Relaxed structures from a DFT study of Re on Mg's site in MgZnSe2 (P-4m2)

They can include metastable forms and reference structures, such as a clean host or a free molecule. Learned potentials proposed many of the starting structures, and made any amorphous part.

A periodic cell (Mg11ReSe24Zn12, net moment 5 μB), relaxed in DD-RSH-CAM:
48
Lattice="-4.0806 -8.1612 -5.8158 4.0806 -8.1612 5.8158 -8.1612 4.0806 5.8158" pbc="T T T"
Zn -2.013 -10.193 -2.871
Zn -6.148 -6.101 -2.866
Zn -2.028 -6.101 -2.872
Se -2.026 -12.251 -1.499
Se -6.121 -8.157 -1.495
Se -2.034 -8.147 -1.492
Se -6.143 -4.062 -1.473
Se -2.046 -4.047 -1.5
Re -0.019 -16.289 -0.002
Mg -4.071 -12.241 -0.001
Mg -4.078 -8.16 0.01
Mg -8.206 -4.089 0.016
Mg -4.086 -4.078 0.009
Se -4.073 -10.202 1.502
Se -0.013 -10.208 1.483
Se -8.167 -6.135 1.509
Se -4.074 -6.121 1.514
Se -0.001 -6.091 1.476
Se -8.176 -2.048 1.511
Se -4.073 -2.035 1.507
Se -0.003 -14.245 1.576
Se 0.015 -2.046 1.551
Zn -6.127 -10.219 2.883
Zn -2.035 -10.202 2.911
Zn -6.118 -6.149 2.907
Zn -2.024 -6.114 2.902
Zn -6.123 -2.061 2.894
Zn -2.04 -2.029 2.917
Se 2.018 -8.154 4.236
Se -6.109 -12.272 4.255
Se -6.121 -8.194 4.299
Se -2.023 -8.157 4.304
Se -6.12 -4.098 4.296
Se -2.03 -4.078 4.31
Se -6.13 -0.011 4.289
Mg -8.149 -8.187 5.818
Mg -4.073 -8.191 5.792
Mg 0.032 -8.169 5.803
Mg -8.148 -4.071 5.82
Mg -4.076 -4.092 5.795
Mg -8.164 0.047 5.799
Mg -4.095 -0.004 5.803
Se -4.088 -6.142 7.289
Se 0.018 -6.131 7.307
Se -4.08 -2.05 7.297
Zn -2.045 -6.162 8.672
Zn -6.127 -6.128 8.681
Zn -6.124 -2.005 8.684

A periodic cell (Mg11ReSe24Zn12, charge +2, net moment 3 μB), relaxed in DD-RSH-CAM:
48
Lattice="-4.0806 -8.1612 -5.8158 4.0806 -8.1612 5.8158 -8.1612 4.0806 5.8158" pbc="T T T"
Zn -6.231 -6.155 -2.819
Se -2.042 -12.238 -1.5
Se -6.111 -8.171 -1.468
Se -6.182 -4.093 -1.506
Se -2.082 -4.093 -1.505
Se -2.026 -8.164 -1.432
Mg -4.092 -12.212 -0.005
Mg -8.224 -4.084 0.015
Mg -4.134 -4.111 0.005
Mg -4.08 -8.175 0.056
Se 0.018 -14.451 1.545
Se 0.005 -10.252 1.501
Se -4.074 -10.224 1.547
Se -8.159 -6.122 1.49
Se -4.074 -6.126 1.518
Se 0.023 -6.071 1.489
Se -8.165 -2.027 1.466
Se -4.083 -2.038 1.465
Se 0.021 -1.867 1.521
Zn -6.152 -10.075 2.825
Zn -2.021 -10.208 2.923
Zn -6.11 -6.106 2.904
Zn -2.025 -6.117 2.884
Zn -6.126 -2.051 2.879
Zn -10.068 -6.08 2.999
Zn -10.064 -2.085 2.996
Zn -2.156 -2.009 2.958
Se 2.222 -8.178 4.233
Se -6.307 -12.255 4.265
Se -6.105 -8.152 4.316
Se -1.931 -8.155 4.281
Se -6.128 -4.069 4.287
Se -2.001 -4.067 4.262
Se -6.138 -0.002 4.29
Mg -4.007 -8.177 5.739
Mg -4.064 -4.072 5.731
Mg -8.143 -8.207 5.791
Mg 0.074 -8.154 5.818
Re 4.066 -8.153 5.803
Mg -8.113 -4.082 5.847
Mg -8.176 0.044 5.773
Mg -4.104 0.016 5.795
Se -4.07 -6.124 7.222
Se 0.005 -6.103 7.302
Se -4.069 -2.045 7.255
Zn -6.075 -6.269 8.595
Zn -2.077 -6.242 8.609
Zn -6.078 -1.916 8.614

A periodic cell (Mg11ReSe24Zn12, charge +1, net moment 4 μB), relaxed in HSE06 with forces of up to 0.12 eV/Å left:
48
Lattice="-4.0806 -8.1612 -5.8158 4.0806 -8.1612 5.8158 -8.1612 4.0806 5.8158" pbc="T T T"
Zn -2.033 -10.174 -2.886
Zn -6.123 -6.165 -2.895
Se -2.047 -12.261 -1.545
Se -6.134 -8.161 -1.487
Se -2.026 -8.177 -1.477
Se -6.152 -4.11 -1.539
Se -2.058 -4.106 -1.499
Mg -4.076 -12.24 -0.004
Mg -4.081 -8.152 0.019
Mg -8.208 -4.06 -0.007
Mg -4.12 -4.092 0.007
Mg -0.019 -4.031 0.012
Re -0.01 -0.006 -0.002
Se 0.114 -14.396 1.539
Se -0.001 -10.273 1.494
Se -4.056 -10.204 1.513
Se -8.198 -6.093 1.514
Se -4.089 -6.116 1.533
Se 0.021 -6.102 1.527
Se -8.143 -2.021 1.501
Se -4.11 -2.042 1.52
Se -0.114 -1.927 1.56
Zn -6.115 -10.085 2.822
Zn -2.025 -10.22 2.908
Zn -6.14 -6.081 2.9
Zn -2.037 -6.126 2.895
Zn -6.133 -2.01 2.918
Zn -10.075 -2.07 2.983
Zn -2.163 -2.041 2.986
Se -6.223 -12.125 4.259
Se 2.136 -8.279 4.257
Se -1.97 -8.172 4.274
Se -6.103 -8.126 4.278
Se -6.134 -4.052 4.29
Se -2.034 -4.098 4.296
Se -6.151 0.047 4.301
Mg -8.146 -8.226 5.77
Mg -4.034 -8.162 5.767
Mg 0.051 -8.17 5.828
Mg -8.136 -4.095 5.849
Mg -4.087 -4.083 5.788
Mg -4.113 0.029 5.818
Se -4.068 -6.13 7.297
Se 0.014 -6.116 7.342
Se -4.08 -2.035 7.3
Zn -6.109 -6.255 8.633
Zn -2.063 -6.11 8.701
Zn -6.085 -2.046 8.695

A periodic cell (Mg11ReSe24Zn12, charge -2, net moment 3 μB), relaxed in HSE06:
48
Lattice="-4.0806 -8.1612 -5.8158 4.0806 -8.1612 5.8158 -8.1612 4.0806 5.8158" pbc="T T T"
Zn -6.118 -7.128 -3.808
Zn -2.075 -10.19 -2.945
Se -2.067 -12.256 -1.548
Se -6.121 -8.191 -1.513
Se -1.982 -8.194 -1.467
Se -6.198 -4.132 -1.542
Se -2.03 -4.055 -1.432
Mg -8.224 -4.038 -0.066
Mg -8.15 -8.114 -0.021
Mg -4.082 -8.138 -0.019
Mg -4.201 -4.019 -0.039
Re -0.452 -15.931 0.134
Mg -4.066 -12.239 0.051
Mg 0.006 -3.936 0.079
Se -0.061 -10.29 1.454
Se -4.073 -10.164 1.538
Se -8.159 -6.079 1.519
Se -4.065 -6.087 1.505
Se -0.009 -6.082 1.48
Se -8.052 -2.035 1.54
Se -4.02 -2.004 1.531
Se 0.002 -1.846 1.49
Se 0.251 -14.131 1.721
Zn -6.115 -10.255 2.949
Zn -2.026 -6.163 2.92
Zn -6.105 -6.109 2.897
Zn -1.962 -2.079 2.935
Zn -6.027 -1.99 2.914
Zn -2.033 -10.258 3
Zn -9.989 -2.036 3.026
Se 2.009 -8.242 4.086
Se -1.92 -8.165 4.331
Se -6.08 -8.146 4.279
Se -6.09 -4.06 4.306
Se -2.02 -4.124 4.312
Se -6.148 0.044 4.333
Se -6.389 -12.149 4.476
Mg -8.168 -8.329 5.759
Mg -4.007 -8.181 5.787
Mg -4.055 -4.085 5.835
Mg 0.235 -8.038 5.878
Mg -8.115 -4.111 5.859
Se -4.107 -6.154 7.311
Se -4.061 -2.01 7.306
Se -0.194 -6.032 7.43
Zn -6.175 -6.247 8.627
Zn -6.112 -2.052 8.684
Zn -2.167 -5.981 8.855
